First-principles data

## orthorhombic WO2 (Pnma, #62)
r2SCAN meta-GGA results
bandgap (r2SCAN, SOC not included): 0.83 eV

## cerium molybdenum carbide (Ce2Mo2C3) (C2/m, #12)
r2SCAN meta-GGA results
Ce 5d partial density of states at the Fermi level per eV per Ce atom: 0.25
Ce 4f partial density of states at the Fermi level per eV per Ce atom: 1.21
Mo 4d partial density of states at the Fermi level per eV per Mo atom: 0.55
C 2p partial density of states at the Fermi level per eV per C atom: 0.12

## Sr3Rh2Cu intermetallic (R-3c, #167)
r2SCAN meta-GGA results
mean net atomic charge of Sr from Bader analysis: 1.26 e
mean net atomic charge of Rh from Bader analysis: -1.48 e
mean net atomic charge of Cu from Bader analysis: -0.82 e

## C10H12ClNO2 (P-1)
r2SCAN+rVV10 results
elastic modulus c11: 16.1 GPa
elastic modulus c12: 9.2 GPa
elastic modulus c13: 7.2 GPa
elastic modulus c22: 17.5 GPa
elastic modulus c23: 5.5 GPa
elastic modulus c33: 35.3 GPa

## WMn2Ni9 intermetallic (P4/mmm, #123)
r2SCAN meta-GGA results
NN Mn–Ni separation: 2.49 Å
Ni–Ni nearest-neighbor distance: 2.52 Å
NN W–Ni separation: 2.52 Å

## InOF (Pbcm, #57)
r2SCAN meta-GGA results
per-atom electron population of the occupied F(2p) states: 5.6
occupied F 2p band center relative to the valence band maximum: -3.63 eV

## rubidium nickel fluoride (Rb4Ni3F10) (I4/mmm, #139)
r2SCAN+U results
ΔH_f: -2.69 eV/atom

## Zr2Fe3Rh (P63/mmc)
r2SCAN meta-GGA results
bare intraband plasma frequency ħω_p: 2.61 eV
smallest eigenvalue of the unscreened plasma frequency tensor: 2.49 eV
energy of the lowest-lying plasmon: 16.18 eV
−ε′/ε″ (633 nm): 0.06
percentage of solar radiation absorbed by an opaque slab: 36 %
luminous transmittance of a 10 nm thick film: 16 %

## Rb2SrI3Br (Immm)
r2SCAN+rVV10 results
convex hull distance ΔE_hull: 77 meV atom⁻¹
cohesive energy (E_coh): 3.20 eV/atom
crystal density: 3.51 g/cc
formation enthalpy with spin-orbit coupling: -1.836 eV/atom

## Rb4CeU3Te8 (R-3m)
r2SCAN+rVV10 results
unsigned on-site spin magnetic moment (Ce, w/ SOC): 1.11 μB
unsigned on-site spin magnetic moment (U, w/ SOC): 2.65 μB
net spin moment μ_S from a spin-orbit calculation: 9.66 μB per formula unit

## AgTeSe (R3m, #160)
r2SCAN+rVV10 results
bulk modulus B: 54 GPa

## RhZn2 intermetallic (I41/amd, #141)
r2SCAN meta-GGA results
ΔH_f: -0.40 eV/atom

## Mg3Rh2AgIn3 intermetallic (P-62m, #189)
r2SCAN meta-GGA results
mean net atomic charge of Mg from Bader analysis: 1.55 e
mean net atomic charge of Rh from Bader analysis: -1.33 e
mean net atomic charge of Ag from Bader analysis: -1.69 e
mean net atomic charge of In from Bader analysis: -0.10 e

## potassium sodium nickel oxide (KNa2Ni2O4) (P21/c, #14)
HSE06 hybrid DFT results
magnitude of the largest Ni magnetic moment within atomic spheres: 0.77 μB
magnitude of the largest O magnetic moment within atomic spheres: 0.10 μB

## Ni4Al intermetallic (Imma, #74)
r2SCAN meta-GGA results
ħω_p: 3.80 eV
root-mean-square Fermi velocity: 3.21 ×10⁵ m/s
resistivity–mean free path product (ρλ): 12.7 ×10⁻¹⁶ Ω m²
ω_p,min: 3.46 eV
max. plasma freq.: 4.24 eV
resistivity scaling figure of merit ρλ for the best axis: 10.7 ×10⁻¹⁶ Ω m²

## Y3Cu4Ga2 intermetallic (C2/m, #12)
r2SCAN meta-GGA results
lightness in the CIE L*a*b* color space: 81
a* value: -1
b*: 24
C* (CIELAB color): 24

## ZnAu2GeTe4 (I-42m, #121)
HSE06 hybrid DFT results
computed band gap: 0.00 eV

## cesium ruthenium fluoride (CsRuF5) (C2/c, #15)
HSE06 hybrid DFT results
computed smallest direct gap: 2.51 eV

## C2H4O (P21/c, #14)
r2SCAN with spin–orbit coupling results
r2SCAN+SOC band gap: 6.10 eV

## lanthanum copper silicide (La2Cu3Si5) (Ibam, #72)
r2SCAN meta-GGA results
ħω_p: 3.96 eV
root-mean-square Fermi velocity: 6.35 ×10⁵ m/s
resistivity–mean free path product (ρλ): 21.4 ×10⁻¹⁶ Ω m²
ω_p,min: 2.71 eV
max. plasma freq.: 4.69 eV
resistivity scaling figure of merit ρλ for the best axis: 16.6 ×10⁻¹⁶ Ω m²

## Ca2AuIn3 (Pmm2)
r2SCAN meta-GGA results
ratio of absorption cross-section to particle volume for a small sphere suspended in water at wavelengths of 400 to 700 nm: 24 μm²/μm³
ratio of absorption cross-section to particle volume for a small sphere suspended in water at wavelengths of 700 to 1350 nm: 3.4 μm²/μm³

## CsTl2AgBr4 (Cmcm)
HSE06 hybrid DFT results
computed smallest direct gap: 3.32 eV
computed energy gap including spin-orbit interaction: 3.13 eV
computed direct gap E_g,dir with spin-orbit coupling included: 3.13 eV

## Ni7GeSb2P2 (I4/mmm, #139)
r2SCAN meta-GGA results
hyperbolic window width: 0.14 eV
average interband ε₂ between 800 and 2500 nm: 50

## C14H12O4 (P-1, #2)
r2SCAN+rVV10 results
electron effective mass: 3.50 mₑ